Within HSE06 hybrid DFT, InAl3P2Sb2 (P3m1) is found to have a formation energy of -0.35 eV/atom. Within r2SCAN meta-GGA, Cs6B2SO5 (Pm) is found to have a formation energy of -1.91 eV/atom. CsKLuInCl6 (R3) was studied in DFT (PBEsol), where its formation energy equals -1.92 eV/atom. Within r2SCAN meta-GGA, TaNbW2Mo8 (P-1) is found to have a formation energy of -0.08 eV/atom.